First-principles data

Crystal	Space group	Functional	Energy above hull [meV/atom]	Cohesive energy [eV/atom]	Density [g/cm³]
Ba2CeInS5	Cmc21	r2SCAN+rVV10	7	5.01	4.66